Simulation summary

Formula & Space group & Case & Functional & Remark & Top optical phonon [cm-1] \\
\hline
PtNiSi2 & Pmc2_1 & at p = 5 GPa & PET-OMAD-S (machine-learned potential) & without LO-TO splitting & 423 \\
ordered AlP0.5Sb0.5 & P-4m2 & - & DFT-PBEsol & without LO-TO splitting & 383 \\
SrAgSF & P4/nmm & -2.4% uniaxial strain parallel to [001] & DFT-PBEsol & without LO-TO splitting & 311 \\
HgZnTe2 & R3m & - & DFT-PBEsol & without LO-TO splitting & 173 \\